Crystal & Symmetry & System & Method & Remark & Result & measured \\
\hline
ZrSn$_{2}$S$_{3}$Se$_{3}$ & - & free-standing 2D crystal & GGA-PBEsol & - & electron effective mass 0.38 electron masses & - \\
vanadium molybdenum silicide VMo$_{4}$Si$_{10}$ & I4/mmm & -1.6% strain applied along the [001] axis & GGA-PBEsol & - & volume 13.0 Å³ per atom & - \\
Al2 Lu1 O6 Y1 & R32, no. 155 & +2% biaxial strain in the (0001) plane & PET-MAD-S 1.6+D3(BJ) (machine-learned potential) & - & volume 10.2 Å³ per atom & - \\
CrRuCN & R3m & - & SevenNet-0 (machine-learned potential) & doubtful: it relaxed to a cell whose proportions differ from the given one's by over 8% & volume 10.3 Å³ per atom & - \\
barium strontium zirconium oxide Ba$_{4}$SrZr$_{5}$O$_{15}$ & Cmmm & (001) plane strained biaxially by +2.25%, remaining dimensions unchanged & GGA-PBE & - & hole mass (harmonic mean over directions) 1.350 m_e; mean in-plane stress, positive in tension 7.314 GPa & - \\
intermetallic PdNiAuZn & F$\bar{4}$3m & - & GGA-PBEsol & - & density of states within about 0.4 eV of the Fermi level 0.668 states/eV per atom & - \\
intermetallic AuBe & Pm$\bar{3}$m & - & PET-OMat-S (machine-learned potential) & - & shear modulus (Hill average) 47.25 GPa; Young's modulus (Hill average) 127.2 GPa; energy relative to the P213 structure 44.53 meV/atom & - \\
barium iron niobium oxide Ba$_{2}$FeNbO$_{6}$ & P4/mmm & +1.6% (001) biaxial strain & GGA-PBEsol & - & magnetic moment 0.41 μB per atom & - \\
TaNbSe5 & Pm & - & GGA-PBE & - & volume 28.8 Å³ per atom & - \\
In$_{3}$AlSb$_{2}$As$_{2}$ & C2 & -0.8% (100) biaxial strain & HSE06 hybrid DFT & - & calculated smallest direct gap 0.637 eV & - \\
intermetallic TaMnFe & Amm2 & - & r2SCAN meta-GGA & - & magnetic moment 1.06 μB per atom & - \\
B2 NiAl & Pm-3m & +0.8% biaxial strain in the (110) plane & EAM (force field) & - & energy relative to the unstrained cell 1.403 meV/atom; mean in-plane stress, positive in tension 2.427 GPa & - \\
Ta$_{3}$SbO$_{10}$ & Amm2 & - & PBEsol0 & - & calculated smallest direct gap 5.476 eV & - \\
LiBiSeTe & Pmn2$_{1}$ & +2% strain applied along the [001] axis & GLLB-SC & - & electron effective mass 0.31 electron masses & - \\
intermetallic CoFe & Pm$\bar{3}$m & - & EAM (force field) & - & elastic Debye temperature 424.4 K & - \\
copper gallium aluminum oxide Cu$_{2}$GaAlO$_{4}$ & C2/m & - & GGA-PBE & - & mean distance from the Ga site to its 6 nearest neighbours 2.008 Å & - \\
indium aluminum nitride InAl$_{3}$N$_{4}$ & Cm & - & mBJ & - & calculated band gap 3.20 eV & - \\
barium manganese chromium oxide Ba$_{2}$MnCrO$_{6}$ & P4/mmm & - & MACE-MPA-0 (machine-learned potential) & - & bulk modulus 108 GPa & - \\
GeBi$_{2}$Te$_{4}$ & - & free-standing 2D crystal, both in-plane lattice constants changed by +2% & MACE-MPA-0 (machine-learned potential) & - & lowest optical phonon at the zone centre (negative if imaginary) 25.27 cm⁻¹ & - \\
Cu$_{2}$Mn$_{5}$Si$_{4}$O$_{14}$ & P$\bar{1}$ & - & PBE+U & - & volume 12.3 Å³ per atom & - \\
TiC$_{2}$O$_{6}$ & C2 & - & GGA-PBE & doubtful & electron effective mass 4.05 electron masses & - \\
Al2SbAs & P-4m2 & - & GW (G0W0@PBE) & - & calculated band gap 1.34 eV & - \\
indium gallium aluminum arsenide InGa$_{2}$Al$_{2}$As$_{5}$ & Cm & -2% strain applied along the [010] axis & GGA-PBEsol & - & calculated band gap 0.47 eV & - \\
LiF$_{2}$H & R$\bar{3}$m & +2% (0001) biaxial strain & PBE0@PBE & - & calculated smallest direct gap 10.91 eV & - \\
magnesium zinc tin oxide MgZnSn$_{2}$O$_{6}$ & R3 & -2% (0001) biaxial strain & rigid-ion Morse (force field) & - & energy relative to the unstrained cell 10.11 meV/atom; mean in-plane stress, positive in tension -7.311 GPa & - \\
lanthanum iron scandium oxide La$_{2}$FeScO$_{6}$ & P4/mmm & at p = 20 GPa & MACE-MPA-0 (machine-learned potential) & - & volume 11.7 Å³ per atom & - \\
LiIn3As2Se2 & P-4m2 & - & GGA-PBEsol & - & formation energy -0.51 eV per atom & - \\
SnGeSiSe$_{6}$ & P2 & - & GGA-PBEsol & doubtful: the result may have an error that comes from the set-up or the analysis & mean distance from the Se site to its first shell of neighbours 2.389 Å & - \\
SnSi5C6 & Cm & -2.4% biaxial strain in the (001) plane & optB86b-vdW & - & calculated band gap 1.87 eV & - \\
scandium niobium germanide ScNbGe$_{2}$ & Pmn2$_{1}$ & -0.75% (100) biaxial strain & MACE-MPA-0 (machine-learned potential) & - & volume 17.6 Å³ per atom & - \\
intermetallic MoRu & P$\bar{6}$m2 & - & GGA-PBE & - & volume 14.9 Å³ per atom & - \\
intermetallic MnFeCoNi & P4mm & lattice parameters set to MnFePdNi values & GGA-PBE & - & magnetic moment 2.12 μB per atom & unstrained MnFeCoNi (fcc, Fm-3m): saturation moment per atom 0.19 μB (as-cast, not at 0 K) \\